At the MACE-MPA-0 (machine-learned potential) level, CaNiSi₂ (space group R3̄m, rhombohedral) shows a bulk modulus K of 98 GPa.
At the PBEsol level, LiBaSb (space group P4/nmm, tetragonal) shows a bulk modulus K of 33 GPa.